Computed values

V$_{Cu}^{×}$ in L10 NiCu (32-atom supercell) was studied in PBEsol, where its max. atomic spin moment m$_s$ equals 0.155 Bohr magnetons.
A neutral Al-on-Sb antisite in Al3InSb4 (P-43m) (32-atom cell) was studied in LDA, where its max. atomic spin moment m$_s$ equals 0.000 Bohr magnetons.